Calculated properties

## Fe7Co (space group Immm), (011) surface, ending in half a plane of Fe over Fe, Fe, Fe, Fe, Fe and Co
DFT (r2SCAN) results
work function φ: 4.4 eV

## BaGeS3 (space group No. 14), (001) surface, BaS termination above S
r2SCAN+rVV10 results
calculated surface bandgap Eg: 2.34 eV

## wolframite-type MgWO4 (space group P2/c), Mg vacancy
r2SCAN with HSE06 band edges results
remark: further charges may be stable
(2-/-) level relative to the valence band maximum: 1.35 eV
(2-/-) level's depth below the conduction band minimum: 3.49 eV

## HfBa2O4 (space group No. 139), oxygen-site vacancy, atomic position 4e: 0, 0, 0.16
r2SCAN with HSE06 band edges results
remark: further charges may be stable
no. of unpaired e⁻ (charge +2): 0.00
no. of unpaired e⁻ (charge +1): 1
no. of unpaired e⁻ (charge 0): 0.00

## Sn7TiO16 (space group No. 71), interstitial oxygen
r2SCAN with HSE06 band edges results
remark: further charges may be stable
emission linewidth at 300 K for hole capture by the -2 charge state: 0.72 eV

## YGa0.767Si0.233 (space group No. 63), randomly substituted solid solution
DFT (r2SCAN) results
mean separation between nearest-neighbor silicon atoms: 2.51 Å
mean nearest-neighbour Si–Ga distance: 2.54 Å
mean separation between nearest-neighbor gallium atoms: 2.58 Å

## AlMnYO5 (space group No. 55), (100) surface, 2 O termination above Y
r2SCAN+U results
surface relaxation Δz of the outer O atoms (relative to the slab center, outward positive): -0.03 Å

## Bi2Mg2Ca (space group No. 164), calcium-site vacancy
hybrid DFT (HSE06) results
(-/0) level relative to the valence band maximum: 0.01 eV
(-/0) level's depth below the conduction band minimum: 1.10 eV
(2-/-) level relative to the valence band maximum: 0.06 eV
(2-/-) level's depth below the conduction band minimum: 1.06 eV

## Ga3Y5 (space group No. 130), (101) surface, Y termination above a half layer of Ga, Y and 2 Ga
DFT (r2SCAN) results
surface relaxation Δz of the outer Y atoms (relative to the slab center, outward positive): -0.41 Å

## ordered Cd0.5Zn0.5Te (space group No. 115), zinc-site vacancy
hybrid DFT (HSE06) results
(0/2+) level relative to the valence band maximum: 0.10 eV
(0/2+) level's depth below the conduction band minimum: 1.72 eV
(-/0) level relative to the valence band maximum: 0.46 eV
(-/0) level's depth below the conduction band minimum: 1.35 eV
(2-/-) level relative to the valence band maximum: 0.47 eV
(2-/-) level's depth below the conduction band minimum: 1.35 eV

## PbTe3 (space group P4/mmm), (001) surface, ending in PbTe over 2 Te
r2SCAN+rVV10 results
work function φ: 4.7 eV

## beta-Li3BN2, nitrogen-site vacancy, atomic position 4e: 0.49, 0.2, 0.13
r2SCAN with HSE06 band edges results
remark: further charges may be stable
emission linewidth at 300 K for hole capture by the 0 charge state: 0.69 eV

## Cd3Er (space group No. 63), (010) surface, Cd termination above Er
DFT (r2SCAN) results
average surface stress (fxx + fyy)/2 (positive in tension): 0.6 N/m

## cubic Y2O3 (space group No. 206), germanium at the yttrium position next to germanium at the yttrium position
DFT (r2SCAN) results
remark: some electrons of Ge_Y–Ge_Y(-4) may be the host's own; the host may rearrange around Ge_Y–Ge_Y(-4)
(4-/2-) level relative to the valence band maximum: 4.42 eV

## MnP-type RuP, (011) surface, P termination above Ru
DFT (r2SCAN) results
surface relaxation Δz of the outer P atoms (relative to the slab center, outward positive): -0.16 Å

## Al2SrS4 (space group No. 66), (010) surface, a half layer of Sr termination above S, from the bulk band edges
hybrid DFT (HSE06) results
E_vac − E_CBM: 0.1 eV

## CaV0.625Zr0.375O3 (space group Pnma), random alloy
hybrid DFT (HSE06) results
calculated energy band gap: 2.5 eV

## ordered AlSb0.5P0.5 (space group No. 122), neutral phosphorus-site vacancy, under phosphorus-rich conditions
r2SCAN+rVV10 results
unrelaxed defect formation energy: 4.78 eV
net magnetic moment change Δμ: 1 μ_B

## AgBaSF (space group No. 129), sulfur-site vacancy
r2SCAN with HSE06 band edges results
remark: further charges may be stable
zero-phonon transition energy for electron capture by the q = +2 defect: 1.65 eV
reorganization energy for electron capture by the q = +2 defect: 0.85 eV
mean phonon energy ħω for electron capture at q = +2: 16 meV
lower-bound estimate of the Huang–Rhys parameter S for electron trapping in charge state +2: 53.3
classical nonradiative multiphonon (NMP) barrier for electron capture in charge state +2: 0.19 eV
free-to-bound emission peak (radiative electron capture, initial q = +2): 0.80 eV

## MgBa2H6 (space group No. 164), (01-11) surface, 2 H termination above H, from the bulk band edges
DFT (r2SCAN) results
E_vac − E_CBM: 1.6 eV

## Ti3Rh2In3 (space group P-62m), (10-10) surface, ending in half a plane of TiIn over In
DFT (r2SCAN) results
γ_surf: 1.5 J/m^2

## ordered Mg0.4Cd0.6Se (space group No. 119)
r2SCAN+rVV10 with HSE06 band edges results
p-type doping limit above the VBM: 0.06 eV
depth of the n-type pinning level below EC: -0.56 eV

## IrSm3O7 (space group No. 6), (12-1) surface, O termination above O and O, from the bulk band edges
DFT (r2SCAN) results
remark: 4f levels left out
ionisation energy: 5.6 eV

## ordered Mg0.125Zn0.875O (space group No. 8), hydrogen interstitial defect
DD-RSH-CAM results
(0/+) level relative to the valence band maximum: 4.33 eV
(0/+) level's depth below the conduction band minimum: 0.04 eV